Calculated properties

At the DFT-LDA level, a W(Mg) center (6-fold site) in Mg3Nb6O11 (P-3m1, #164) (1 out of 6) shows a theoretical occupied-unoccupied gap of 0.000 eV.